Calculated properties

At the r²SCAN+rVV10 level, F2 adsorbed on fluorinated monoclinic HfO2(001) with 7.6 bridging F per nm² (coverage 0.95 per nm², intact) (remark: one of several forms of this termination; the surface is metastable, as it has a lower form; at best metastable, as a reacted form is lower in r2SCAN+rVV10) shows a shortest F-Hf bond length between adsorbate and surface of 2.55 angstrom and a largest adsorption-induced change in F-F bond length of 0.007 angstrom.